Calculated properties

formula & symmetry & method & remark & magnetization M [μ_B/atom] \\
\hline
orthorhombic CaV$_2$O$_5$ & Cmcm & r2SCAN+U+rVV10 & - & 0.0 \\
W2Re4B3 & Ibam & r2SCAN & - & 0.0 \\
hexagonal Ba$_3$TaS$_5$ & P6$_3$/mcm & r2SCAN+rVV10 & the magnetic order is undecided & 0.0 \\
orthorhombic W$_2$Mo$_2$B$_3$ & Imm2 & r2SCAN & - & 0.0 \\
trigonal EuB$_2$O$_3$F$_2$ & P31m & HSE06+D3 & - & 0.9 \\
cubic Cr$_2$BS$_4$ & Fd-3m & PBE & - & 0.0 \\
monoclinic ordered Rb$_{0.5}$Li$_{1.5}$O & C2/m & r2SCAN & - & 0.0 \\
monoclinic ordered ThSe$_{1.5}$S$_{0.5}$ & P2$_1$/m & r2SCAN+rVV10 & - & 0.0 \\
tetragonal MnCr$_2$O$_2$F$_4$ & P4$_2$/mnm & r2SCAN+U & - & 0.0 \\
orthorhombic CuAuI$_2$ & Cmme & r2SCAN & - & 0.0 \\
monoclinic MnMoF$_5$ & C2/c & r2SCAN+U & - & 0.0 \\
hexagonal Fe$_3$Zn$_2$Ge & P6/mmm & r2SCAN & - & 1.1 \\